DFT results

Sc₈As₃Se₄S (R-3m) / r²SCAN / 400–700 nm absorption cross section per volume of a sphere in water in the small-particle limit 14 μm²/μm³ / 700–1350 nm absorption cross section per volume of a sphere in water in the small-particle limit 20 μm²/μm³
Zn₇Au₂Pd (P3m1) / r²SCAN / 400–700 nm absorption cross section per volume of a sphere in water in the small-particle limit 17 μm²/μm³ / 700–1350 nm absorption cross section per volume of a sphere in water in the small-particle limit 1.4 μm²/μm³
AlZnZr₂ (Cmmm) / r²SCAN / 400–700 nm absorption cross section per volume of a sphere in water in the small-particle limit 15 μm²/μm³ / 700–1350 nm absorption cross section per volume of a sphere in water in the small-particle limit 6.3 μm²/μm³
Ga₂ZnAuLa (I-4m2) / r²SCAN / 400–700 nm absorption cross section per volume of a sphere in water in the small-particle limit 17 μm²/μm³ / 700–1350 nm absorption cross section per volume of a sphere in water in the small-particle limit 7.2 μm²/μm³
LaPt2Ge2 (P21/m) / r²SCAN / 400–700 nm absorption cross section per volume of a sphere in water in the small-particle limit 21 μm²/μm³ / 700–1350 nm absorption cross section per volume of a sphere in water in the small-particle limit 6.5 μm²/μm³
FePuC₂ (P4/nmm) / r²SCAN / 400–700 nm absorption cross section per volume of a sphere in water in the small-particle limit 15 μm²/μm³ / 700–1350 nm absorption cross section per volume of a sphere in water in the small-particle limit 4.4 μm²/μm³
LaPd2GeP (I4mm) / r²SCAN / 400–700 nm absorption cross section per volume of a sphere in water in the small-particle limit 18 μm²/μm³ / 700–1350 nm absorption cross section per volume of a sphere in water in the small-particle limit 8.3 μm²/μm³
AuPdNb₃ (I4mm) / r²SCAN / 400–700 nm absorption cross section per volume of a sphere in water in the small-particle limit 10 μm²/μm³ / 700–1350 nm absorption cross section per volume of a sphere in water in the small-particle limit 4.0 μm²/μm³